Task: estimate the HISS result for a (11-20)-oriented MnFe2Co surface (P-6m2) (4.9 Å film).
Answer: net spin moment 3.0 μ_B/atom

Task: estimate the r2SCAN meta-GGA result for ordered AgAlSe1.5S0.5 (C2).
Answer: enthalpy of formation -0.8 eV per atom

Q: What does mBEEF give for HfTiCu3 (P4/nmm) (remark: doubtful: it includes the strain energy of another functional's geometry)?
A: The enthalpy of formation is -0.2 eV per atom.

Task: estimate the SOGGA11 result for ordered GaAs0.5Sb0.5 (P1).
Answer: computed largest eigenvalue gap in the neighborhood of the Fermi level 0.258 eV and computed HOMO-LUMO energy gap ΔEHL 0.258 eV
Experimentally, GaAs0.5Sb0.5 (alloy, F-43m) has a band gap of 0.81 eV.